Computed values

ScAl7N8 [Cm], Ru on Al's site, an ordered alloy, on the 2a site with 4 N neighbours at a mean 1.91 Å | hybrid DFT (HSE06) | distance from the Ru atom to its nearest neighbour, N (charge -3) 2.07 Å | displacement of the Ru atom from the lattice site (charge -3) 0.48 Å
wurtzite AlN [P63mc], interstitial Ru (Ru_i) | DD-RSH-CAM | distance from the Ru atom to its nearest neighbour, N (charge +3) 2.00 Å | distance from the Ru atom to its nearest neighbour, N (charge +2) 2.13 Å | distance from the Ru atom to its nearest neighbour, N (charge +1) 2.22 Å | distance from the Ru atom to its nearest neighbour, N (charge 0) 2.19 Å | distance from the Ru atom to its nearest neighbour, N (charge -1) 1.95 Å | distance from the Ru atom to its nearest neighbour, N (charge -2) 2.03 Å
ordered In0.125Al0.875N [Cm], interstitial Ru (Ru_i), alloy with ordered site occupancies | hybrid DFT (HSE06) (remark: this charge state isn't settled) | distance from the Ru atom to its nearest neighbour, N (charge +3) 2.05 Å | distance from the Ru atom to its nearest neighbour, N (charge +2) 2.16 Å | distance from the Ru atom to its nearest neighbour, N (charge +1) 2.22 Å | distance from the Ru atom to its nearest neighbour, N (charge -1) 2.02 Å | distance from the Ru atom to its nearest neighbour, N (charge -2) 2.08 Å
YAl3N4 [Cm], Ru replacing Y (Ru_Y), alloy with ordered site occupancies | DFT (r2SCAN) (remark: this charge state isn't settled) | distance from the Ru atom to its nearest neighbour, N (charge +3) 1.85 Å | displacement of the Ru atom from the lattice site (charge +3) 0.04 Å | distance from the Ru atom to its nearest neighbour, N (charge -1) 2.07 Å | displacement of the Ru atom from the lattice site (charge -1) 0.19 Å | distance from the Ru atom to its nearest neighbour, N (charge -2) 2.07 Å | displacement of the Ru atom from the lattice site (charge -2) 0.37 Å